Computed values

Formula, Symmetry, Case, Functional, Remark, Result
Ir/Mo(110) (single adatom), -, unreacted with the surface, RPBE, the same calculation in r2SCAN+rVV10 missed its lab check, "−E_ads, relative to the free atom (positive for stable adsorption) 6.69 eV"
"otherwise clean Si(001)-2×1, with its top two layers of Ge", -, "reaction Cl* + H* → HCl(g) (recombinative desorption) at neighbouring atoms of two dimers in one row (Ge-Cl and Ge-H), 2.36 nm² cell", rev-vdW-DF2//r2SCAN+rVV10, "not checked against measurements; a state with two lone dangling bonds may have a lower, spin-polarized form", "ΔE_rxn (separated products) 1.41 eV; reaction energy to the adsorbed products, before desorption 1.05 eV; product desorption energy 0.36 eV"
hydroxylated (010) surface of β-Ga2O3 with terminal and bridging OH densities of 5.8 and 5.8 nm⁻² respectively, -, "band of the O-H stretch of hydrogen-bonded OH bonded to two Ga (the 2nd highest in wavenumber of 4 such; 2 modes per cell), 1.4 nm² cell", r2SCAN+rVV10, -, average length of the stretching bonds 0.990 angstrom; H···O H-bond distance 1.87 angstrom
oxidative attack of H2O2 in water on the Si–Si bond of SiH2-Si at a (100)-type edge of the hydrogen-terminated Si10 cage model of silicon, -, "3 further explicit waters, etchant at 1 mol/L, multistep oxidation", LC-ωPBE-D3(BJ)/SMD//B3LYP-D4, this method missed its lab check; a lower path may exist, activation free energy at 25 °C (largest rise from the reactants or any earlier minimum) 149.6 kJ mol⁻¹; log10 of the reaction rate per bond in 1/s from the Eyring equation at 25 °C with 1 M etchant -13.4
splitting of an adsorbed C2H6 molecule into 2 CH3 adspecies on Al/Co-terminated CoAl(110), -, -, RPBE//rev-vdW-DF2, "only an estimate, as no saddle converged", energy of the activated complex relative to the reactant in the gas phase 3.02 eV
bare Ru(0001), -, "reaction [C3H9OSi]* + Hf(NMe2)4 → NMe2* + [C3H9OSi]Hf(NMe2)3* (Hf(NMe2)4 = tetrakis(dimethylamido)hafnium) at a full inhibitor layer of methoxytrimethylsilane (bound by SiMe3(OMe) → SiC4H11O* + ½ H2; 2.5 per nm²), less one molecule per cell,, 1.57 nm² cell", optB88-vdW//r2SCAN+rVV10, not checked against measurements, "final-state energy with products adsorbed, relative to reactants at infinite separation -0.73 eV"
Al2O3/As-terminated In0.5Ga0.5As(001), -, Ga atom (bonded to 3 As at 2.57 to 2.81 Å; 2.7 Å from the defect's centre; 2.4 Å into the In0.5Ga0.5As from the interface) at O on As's site with added H (charge 0; 4.4 Å into the In0.5Ga0.5As from the interface) in a stack, r2SCAN ΔSCF on HSE06 geometries, atoms' shifts narrowly missed their lab check; one small model of the interface; the alloy is an ordered stand-in, EB(Ga 2p) − ⟨EB⟩(Ga 2p inside defect-free In0.5Ga0.5As) -0.45 eV
substitutional B on a threefold-coordinated Si site with three O neighbors near the 4H-SiC/SiO2 interface (polar faces), -, "4.6 Å into the amorphous SiO2 from interface 1, the Si face, (0001), of 4H-SiC against SiO2", HISS, one site in one model; not checked against measurements, passivation reaction energy (negative if exothermic) exchanging atoms with α-rhombohedral B and Si (Fermi level at mid-gap of 4H-SiC) -0.87 eV
"c-CeO2(100) (fluorite, Fm-3m, free-standing slab, 7 cation layers)", -, bare, HSE06 on r2SCAN+rVV10 geometries, not checked against measurements; the k-mesh can miss a band edge, average ionization potential of the two surfaces 7.88 eV; electron affinity E_vac − EC (avg. of both sides) 4.75 eV; calculated band gap (counting any surface states) 3.13 eV
bare Pt(111), -, "C atom (in C2H6N; bonded to 3 H and N; one of 2 alike) of the adsorbed product of the step SiMe3(NMe2) → SiMe3* + NMe2*, coverage 0.94 per nm²", r2SCAN ΔSCF on r2SCAN+rVV10 geometries, "its lab check passed, but had no case like this; the program warned about the relaxation's electronic state; the product may have lower forms", BE(C 1s) relative to the Fermi edge with single-line experimental calibration 284.77 eV
tetragonal titanium trialuminide, "I4/mmm, No. 139", "Zr dissolved, rich limits set by the pure elements or spontaneous vacancies, ignoring other compounds", optB86b-vdW on r2SCAN geometries, the same calculation in r2SCAN missed its lab check; this route is in doubt, "equilibrium activation energy for diffusion by the Al vacancy mechanism, relative to its most stable site (Ti-rich limit) 2.86 eV; equilibrium activation energy Q for diffusion via Al vacancies in the Al-rich limit, measured from its lowest-energy site 5.55 eV"
"the aqueous conversion of [Hg(C3H4N2)(H2O)5]²⁺ (distorted octahedral, singlet, ligand bound by 1 ring N, protonated at ring N) to [Hg(C3H4N2)(H2O)4]²⁺ (square pyramidal, singlet, ligand bound by 1 ring N, protonated at ring N)", -, "balanced by liquid water; ligand, in any protonation state: pyrazole", LC-ωPBE-D3(BJ)/SMD//B3LYP-D4 with no outer waters, not checked against measurements, standard Gibbs free energy change at 25 °C -10.7 kJ mol⁻¹
"Si–H bond-breaking reaction of SiH2(GeH3)–H, a cluster model for SiGe, with OH⁻(aq)", -, "3 further explicit waters, etchant at 1 mol/L, associative path", ωB97M-V/SMD//B3LYP-D4, this method missed its lab check, electronic energy of the post-reaction complex with respect to the separated reactants -92.4 kJ mol⁻¹
perovskite-phase BaTiO3, -, "(001) film clamped to the lattice of SrMoO3, space group Cm", HSE06 on r2SCAN+rVV10 geometries, not checked against measurements, calculated band gap 3.54 eV
Si4O5N2 layer on the (001) surface of silicon, -, Si atom (bonded to 3 Si at 2.35 to 2.45 Å; 2.4 Å from the defect's centre; 3.3 Å into the Si from the interface) at a Si vacancy (charge -1; spin moment 1 μB; 1.8 Å into the Si from the interface) in a stack, PBEsol ΔSCF on HSE06 geometries, atoms' shifts narrowly missed their lab check; one small model of the interface; the frozen core made Si's shifts 12% too large in test molecules, "initial-state component of the Si 2p binding-energy shift, referenced to the average peak position inside the pristine silicon -0.40 eV; final-state contribution to the Si 2p core-level shift relative to the mean line inside defect-free Si -0.32 eV"
InGaZnO4 quenched into the amorphous state at 3 K ps⁻¹, -, "O atom (bonded to 1 Ga and 3 Zn; 3.45 Å from the defect) at an O vacancy holding two H (charge +2; as one H on metal and a hydroxyl; the missing O was bonded to 2 In and 1 Zn; nearest metals In at 2.1 Å, Zn at 2.1 Å, In at 2.2 Å, Ga at 2.9 Å and Zn at 3.4 Å)", HSE06 on r2SCAN geometries, such values missed their lab check; a learned potential made the glass, oxygen-17 quadrupolar coupling C_Q 3.70 MHz